Computed values

compound & space group & system & theory & electron affinity [eV] \\
\hline
(010)-oriented orthorhombic MgSiN2 surface & Pna2_1, No. 33 & film thickness 9.7 Å & LDA & 2.7 \\